Calculated properties

- CaCuPN (P4/nmm, tetragonal): GGA-PBEsol resistivity at 300 K 13.2 μΩ cm
- Ta-Mo-Ru-Ir compound TaMoRu₃Ir₃ (P6̄m2, hexagonal): r²SCAN formation energy -0.38 eV/atom
- hcp Hf (P63/mmc): r²SCAN density of states within about 0.2 eV of the Fermi level 0.668 states/eV per atom, mean Fermi velocity 4.603 10⁵ m/s, Drude plasma energy (mean over directions) 4.291 eV, Drude plasma energy (in the basal plane) 4.229 eV, Drude plasma energy (along c) 4.413 eV, resistivity times mean free path, ρλ (mean over directions) 14.08 10⁻¹⁶ Ω m²
- Ti-W-Ni compound Ti₂WNi (Fm3̄m, cubic), +1.5% strain applied along the [001] axis: GGA-PBEsol (remark: without LO-TO splitting) highest zone-center phonon 283 cm-1
- ordered In₀.₄Ga₀.₄Al₀.₂As (R3m, rhombohedral): r²SCAN (remark: without LO-TO splitting) highest zone-center phonon 365 cm-1
- LaNiCuGa (R3m), +3% uniaxial strain along [1-100]: GGA-PBEsol (remark: without LO-TO splitting) highest zone-center phonon 234 cm-1
- Sc-Ag-Ga compound Sc₂AgGa₃ (Pmm2, orthorhombic): HSE06 formation energy -0.56 eV/atom
- cesium zinc arsenide (CsZnAs) (P6₃/mmc, hexagonal): PET-OMAD-S (machine-learned potential) shear modulus (Hill average) 22.88 GPa, Young's modulus (Hill average) 55.52 GPa, elastic constant C11 85.62 GPa, elastic constant C12 25.34 GPa, elastic constant C13 9.15 GPa, elastic constant C33 48.59 GPa
- Hf-Pt-Ni-Cu compound HfPtNiCu (F4̄3m, cubic): r²SCAN formation energy -0.54 eV/atom
- ZnPb3S4 (C2/m): PBEsol+U hole mass (harmonic mean over directions) 0.228 m_e
- VSi₄C₅ (P3m1, trigonal): GGA-PBEsol magnetic moment 0.05 μB/atom
- Cr-W-Pt compound CrWPt₂ (C2/m, monoclinic): r²SCAN (remark: doubtful) volume 14.9 Å³/atom
- strontium lutetium silver sulfide (SrLuAgS₃) (Cmcm, orthorhombic): GGA-PBEsol formation energy -1.63 eV/atom
- ordered In₀.₄Al₀.₆P₀.₈As₀.₂ (R3m, rhombohedral): GGA-PBEsol (remark: without LO-TO splitting) highest zone-center phonon 435 cm-1
- Fe-Al-Sn compound Fe₃Al₂Sn (P3̄m1, trigonal): GGA-PBEsol volume 12.5 Å³/atom
- Hf₂TiSnS₄Se₄ (C2/m, monoclinic): r2SCAN+D3(BJ) density of states within about 0.4 eV of the Fermi level 0.131 states/eV per atom, highest zone-centre vibration of the computed cell 343.5 cm⁻¹
- scandium nickel germanide (ScNiGe) (Pnma, orthorhombic): GGA-PBEsol density of states within about 0.4 eV of the Fermi level 0.514 states/eV per atom
- In₂SbS (P4/mmm, tetragonal): GGA-PBEsol (remark: without LO-TO splitting) highest zone-center phonon 187 cm-1
- Zr-V-Al compound ZrVAl₂ (P4/mmm, tetragonal): HSE06 computed band gap 0.00 eV
- manganese cadmium oxide (MnCd₃O₄) (Pmmm, orthorhombic), fixed MgCd₃O₄ cell: AM05 magnetic moment 0.61 μB/atom
- Sc2TiAlC (P4/mmm): MACE-MPA-0 (machine-learned potential) bulk modulus 107 GPa
- NiPt (R-3m), +2.25% biaxial strain in the (10-10) plane: HSE06 magnetic moment 0.59 μB/atom [observed: unstrained NiPt (disordered, Fm-3m): saturation moment per atom = 0.25 μB (disordered, vibrating sample magnetometer)]
- ordered Mg₀.₅Zn₀.₅CN₂ (R3̄m, rhombohedral), 2/2 superlattice: GGA-PBEsol volume 10.7 Å³/atom
- manganese cobalt germanide (Mn₂CoGe) (F4̄3m, cubic), +1.5% strain applied along the [001] axis: HSE06 volume 13.4 Å³/atom